Compound, Symmetry, Functional, Reflectance (450 nm) [%], Reflectance (550 nm) [%], Reflectance (633 nm) [%], Reflectance (650 nm) [%]
Au3Sn2Bi, "P21/m, no. 11", r2SCAN, 81, 82, 82, 83
Y2Ta2C3, "C2/m, no. 12", r2SCAN, 37, 44, 41, 41
CuTeSe4, P2/c, r2SCAN+rVV10, 43, 44, 46, 46
Pd3SbO8, "R-3m, no. 166", r2SCAN, 30, 30, 26, 25
La2MgIn, "Fm-3m, no. 225", r2SCAN, 63, 55, 57, 58
YNiSi, Pnma, r2SCAN, 40, 45, 47, 47
Sc2RuAl, "P4/mmm, no. 123", r2SCAN, 50, 51, 53, 52
Rh2ZnGa, P4/mmm, r2SCAN, 50, 50, 48, 49
La2NiSi3, P6/mmm, r2SCAN, 44, 49, 47, 46
Sm2Zn6Ge3, "P-62m, no. 189", r2SCAN, 62, 60, 60, 60
Zr3Pt2, P4/mbm, r2SCAN, 49, 57, 62, 62
Ca3PdAg2, "Cmmm, no. 65", r2SCAN, 53, 72, 76, 77
NbRuRhGa, I-4m2, r2SCAN, 60, 55, 52, 52
YPdZnGa2, "I-4m2, no. 119", r2SCAN, 39, 42, 66, 67
URh5Zn2, I4/mmm, r2SCAN, 61, 60, 59, 59
LaCuAs2, "Fmm2, no. 42", r2SCAN, 47, 47, 44, 44